Calculations on NdS2 (neodymium disulfide) (space group P2_1/c) with r2SCAN with independent particles and HSE06's gap yield a polarization anisotropy of the absorption onset of 0.24 eV, a high-frequency dielectric constant ε_∞ in the independent-particle approximation of 7.93, a theoretical maximum solar cell efficiency for a film 30 nm thick of 1.61 % and an abs. coeff. (589 nm) of 0.09 per μm.
With r2SCAN+rVV10 with independent particles and HSE06's gap, we obtain for Ga2SnTe (space group I-42d) (gap: HSE06, wavelength: 193, thickness: 500) a polarization anisotropy of the absorption onset of 0.05 eV, an abs. coeff. (193 nm) of 159.46 per μm, a theoretical maximum solar cell efficiency for a film 500 nm thick of 21.0 % and a high-frequency dielectric constant ε_∞ in the independent-particle approximation of 14.61.